At the a collision-limit estimate on r2SCAN-D4//PBE0-D3(BJ) with Lindemann falloff level, the gas-phase reaction Al(CH3CH(CH3)O)(CH3)2 → Al(CH3CHO)(CH3)2 + CH3 (remark: not checked against measurements) shows a log10 of the upper-bound rate coefficient in s⁻¹ (300 °C, 100 Pa N<sub>2</sub> buffer gas) of -9.3.

At the DFT (PBEsol) level, the band of the bend of OH bonded to Si (mixed with the Si-O stretch of OH bonded to Si; motion of the slab's own bonds; one mode per cell) at the reacting site after the step O-H* + (O)2HfCl2* → (O)3HfCl* + HCl (earlier: HfCl4 binds at O-H and loses Cl as HCl, then the grafted group loses Cl as HCl to another O-H) on a-SiO<sub>2</sub> surface at a coverage of 4.1 OH/nm² (lateral cell size 1.5 nm²) (remark: such values missed their lab check in r2SCAN+rVV10; one small patch, and a learned potential made the glass; the product may have lower forms; less sure, as it couples to atoms that were held) shows a harmonic vibrational frequency of 819 cm⁻¹.

According to harmonic transition-state theory on rev-vdW-DF2, the reaction RhCp(CO)2* → Rh(cyclo[CCHCHCHCH])(CO)2* + H* on Rh(111) precovered with 5.1 O per nm² (simulation cell of 1.57 nm² in the surface plane) (remark: this method missed its lab check on clean surfaces' barriers; may be too fast, as any rise to the separated fragments isn't counted) has a log10(k<sub>f</sub>/s⁻¹) at 200 °C of 1.5, a log10(k<sub>f</sub>/s⁻¹) at 300 °C of 3.4, a log10(k<sub>f</sub>/s⁻¹) at 400 °C of 4.8 and a log10 of the reactive sticking coefficient at 300 °C, neglecting site blocking by the layer of 0.0.

At the optB88-vdW//rev-vdW-DF2 level, the reaction SiI3N(CH3)2* → SiI2N(CH3)2* + I* on Si-terminated NbSi2(10-12) (remark: the same calculation in rev-vdW-DF2 missed its lab check; further bonds break past the saddle) shows a barrier height from the adsorbed reactant to the transition state of 0.05 eV and an E<sub>TS</sub> − E(gas-phase reactant) of -1.05 eV.

According to ωB97X-D3(BJ), gaseous Ga(SH) (name: (sulfanyl)gallium) has a harmonic vibrational frequency of mode 1 of 3 (ascending order) of 357 cm⁻¹, a harmonic vibrational frequency of mode 2 of 3 (ascending order) of 504 cm⁻¹ and a harmonic vibrational frequency of mode 3 of 3 (ascending order) of 2728 cm⁻¹.

At the ωB97M-V/SMD//B3LYP-D4 level, H<sub>3</sub>PO<sub>4</sub> attack on an InCl<sub>2</sub>(H<sub>2</sub>O)-PH<sub>2</sub> cluster representing InP with In–P bond rupture in aqueous medium (3 extra explicit H2O, [etchant] = 1 M, incoming ligand coordinates to the metal first) (remark: this method missed its lab check; the metal has fewer neighbors than in many solids, so may react far more easily than its film; the metal may hold too few waters; ωB97M-V's barriers on metals are below measured ones) shows a gas-phase electronic energy component of the Gibbs free energy of activation at 25 °C of 109.3 kJ/mol, an implicit solvation term in ΔG‡ (25 °C) of -42.8 kJ/mol, a ΔZPE‡ at 25 °C of -8.1 kJ/mol, a finite-temperature enthalpy correction to the Gibbs free energy barrier (without ZPVE) at 25 °C of -2.2 kJ/mol and an activation entropy term −TΔS‡ at 25 °C of 3.7 kJ/mol.

At the HSE06 ΔSCF on r2SCAN geometries level, an O interstitial in wurtzite gallium(III) nitride in P6<sub>3</sub>mc (charge -2, atom: O with 3 Ga at 1.89 Å and 3 N at 2.36 to 2.37 Å, part of the defect) (remark: such values missed their lab check) shows an O 1s core-level binding energy shift relative to substitutional O on the N site in charge state +1 of -4.95 eV.

According to ωB97M-V//r2SCAN+rVV10, the reaction O-[C3H9Si]* + Zr(NMe2)4 → O-Zr(NMe2)3* + [C3H9Si]NMe2 (Zr(NMe2)4 = tetrakis(dimethylamido)zirconium) at a full inhibitor layer of (dimethylamino)trimethylsilane (bound by SiMe3(NMe2) + H* → SiC3H9* + C2H7N; 3.0 per nm²), less one molecule per cell, on hydroxylated monoclinic ZrO2(-111), with 4.5 bridging OH per nm² (1.33 nm² cell) (remark: not checked against measurements; the top may be a constrained point on the way into the layer) has a saddle-point energy relative to the isolated reactants of 0.16 eV.

According to B2GP-PLYP-D3(BJ)//ωB97X-D3(BJ), the gas-phase dissociative electron attachment e⁻ + WO(OMe) → WO + OCH3⁻ (remark: not checked against measurements; a ground state's spin is unsure) has a 0 K thermochemical limit for the reaction of 2.94 eV.

At the DFT (r2SCAN) level, MnP-type PtSi(010) with a flat, clean surface (primitive surface cell) shows a relaxation of the surface layer spacing d<sub>12</sub> (positive if it expands) of -7.2 %.

According to HSE06 on r2SCAN geometries, Ru interstitial in a-Al<sub>3</sub>O<sub>3</sub>N (for q = 0, averaged over cells with only the lowest-energy site of each counted) (remark: not checked against measurements; a learned potential made the glass) has a solution energy with a gas-phase Ru atom as reference of -1.47 eV.

According to scalar-relativistic MP2, a neutral Ne atom interacting with a neutral Mn atom in vacuum (different orbitals for different spins, lowest state found) (remark: unlike r2SCAN's) has a number of excess majority-spin electrons at a distance of 0.9 Å of 3 and a number of excess majority-spin electrons at a distance of 1.3 Å of 5.

At the DFT (r2SCAN) level, the 12 non-hydroxyl O atoms (those within 4 Å of the defect) at interstitial H (charge -1; as a hydroxyl; nearest metals Ga at 2.5 Å, Zn at 2.7 Å, In at 2.7 Å, Zn at 3.1 Å and In at 3.2 Å) in a-In–Ga–Zn–O with cation ratio In:Ga:Zn = 4:1:1 (remark: not checked against measurements; a learned potential made the glass; it may ionize in a larger cell; metals trap two of the electrons, and in HSE06 such forms are almost never as stable as charge +1; without the cell's charged background, about 0.2 eV higher per unit of positive charge) shows a mean O 1s ΔBE (initial state, same atoms, defective minus defect-free) of -0.01 eV.

At the r2SCAN+rVV10 level, Mo_2 on TiN(111) whose next N layer is fully replaced by NH (most stable isomer not lying flat on the surface) (remark: an idealized termination) shows a smallest Mo-Mo separation within the cluster of 2.19 Å, a shortest distance to a surface N atom of 2.00 Å, a total Bader charge of the cluster of 0.94 e, a μ<sub>spin</sub>(cluster), Hirshfeld of 2.7 μB and a cluster/support interaction energy with the isolated cluster kept at its adsorbed geometry (positive for attraction) of 2.65 eV.

At the RPBE-D3//r2SCAN+rVV10 level, BuPO3H2 adsorbed on bare α-MoO3(010) (adsorbed without dissociation, 0.77/nm²) (remark: not checked against measurements) shows an energy of adsorption, negative when adsorption is favorable of -0.48 eV.

At the LAK on r2SCAN geometries level, an O atom (bonded to 1 In, 1 Ga and 1 Zn; 2.93 Å from the defect) at an O vacancy holding one H (charge -1; as H on metal; the missing O was bonded to 3 In; nearest metals In at 1.5 Å, In at 2.2 Å, Ga at 2.5 Å, In at 2.7 Å and In at 3.5 Å) in a-In–Ga–Zn–O with cation ratio In:Ga:Zn = 3:1:2 (remark: such values missed their lab check; a learned potential made the glass; it may ionize in a larger cell; metals trap two of the electrons, and in HSE06 such forms are almost never as stable as charge +1; includes a lasting rearrangement of the glass; the sign means little, as η is near 1) shows a nuclear quadrupole coupling constant C_Q of ¹⁷O of -3.35 MHz.

According to ωB97M-V//ωB97X-D3(BJ), the gas-phase oxidative addition Ir(EtCp) + CH4 → IrH(EtCp)(CH3) (remark: this method missed its lab check on activation energies; DFT didn't confirm the whole path; strong spin-orbit coupling is left out) has a relative enthalpy of the triplet transition state for step 2 of 2 at 298 K (separated reactants = 0) of -63.4 kJ/mol.

According to harmonic transition-state theory on RPBE//rev-vdW-DF2, the reaction Ni(CO)3* → Ni(CO)2* + CO* on Al/Ni-terminated NiAl(110) precovered with 5.3 Al(CH3) per nm² (simulation cell of 0.94 nm² in the surface plane) (remark: the barrier may be too low, as DFT didn't follow the whole path) has a log10(k<sub>f</sub>/s⁻¹) at 200 °C of 10.0, a log10(k<sub>f</sub>/s⁻¹) at 300 °C of 10.5, a log10(k<sub>f</sub>/s⁻¹) at 400 °C of 10.9 and a log₁₀(k_−1/s⁻¹), reverse step, per site with θ = 1 for each reacting adsorbate, T = 300 °C of 0.3.

According to transition-state theory on HSE06-D3(BJ)//r2SCAN+rVV10, the reaction O-H* + Hf(MeCp)2Me2 → O-Hf(MeCp)Me2* + MeCpH (Hf(MeCp)2Me2 = dimethylbis(methylcyclopentadienyl)hafnium) at a full inhibitor layer of acetic acid (bound by AcOH + OH* → C2H3O2* + H2O; 6.7 per nm²), less one molecule per cell, on amorphous HfO<sub>2</sub> with 6.7×10¹⁴ OH/cm² (1.19 nm² periodic slab, gas held at 10 Pa) (remark: not checked against measurements; a higher saddle may lie on the way; a surface atom is drawn up, over an unknown barrier; from a constrained structure, not a true saddle; one patch of a glass that a learned potential made; the true top may be higher; with estimated vibrations) has a log10 of the rate constant from the adsorbed state in s⁻¹ at 250 °C of -11.7.

At the r2SCAN on HSE06 geometries level, a substitutional Tc atom in silicon-I (charge 0, spin 1/2, about D2d symmetry, nucleus: Si with 4 Si at 2.35 to 2.36 Å, 3.86 Å from the atom with the most spin, mean of 4 alike) shows a Voronoi spin population of the atom of 0.024 electrons.

According to r2SCAN on r2SCAN+rVV10 geometries, an I atom (bonded to Hf, and to 3 Mo of the surface; one of 3 alike) of intact adsorbed HfI4 on bare Mo(110) (coverage 0.89 per nm²) (remark: partly dissociated, with a bond stretched by over 18%) has an I Bader charge (ground state) of -0.52 e, a q<sub>Bader</sub>(I) with the core hole (hole charge included) of -0.14 e, a ΔN<sub>Bader</sub> of the adsorbate (core-hole state minus ground state, overestimates charge transfer) of 0.73 and a range of initial-state I 3d5/2 core-level shifts among like atoms (max − min) of 0.19 eV.

At the rev-vdW-DF2 level, AbA/BcB/AbA/BaB-stacked 4L MoS<sub>2</sub> (stacking notation starts at the bottom, capitals mark anions) (remark: not checked against measurements) shows an average electrostatic potential at the atoms of layer 2 relative to those of layer 1 (layers numbered from the bottom) of -51.2 mV, an average electrostatic potential at the atoms of layer 3 relative to those of layer 2 (layers numbered from the bottom) of 60.0 mV and an average electrostatic potential at the atoms of layer 4 relative to those of layer 3 (layers numbered from the bottom) of -9.0 mV.

At the PBE0-D3(BJ) level, the gas-phase reaction GaCl2(OMe) → GaHCl2 + HCHO (remark: not checked against measurements) shows a ΔH_298K for the reaction of 132.3 kJ/mol and an entropy of reaction, ΔS<sub>rxn</sub> (T = 298 K, P = 1 bar) of 146 J/(mol K).

At the ωB97X-D3(BJ) level, gaseous Cr(PF3) (name: (trifluorophosphine)chromium) shows an energy of zero-point vibrations of 0.252 eV, a lowest harmonic frequency of 32 cm⁻¹ and a maximum harmonic wavenumber ν̃_max of 898 cm⁻¹.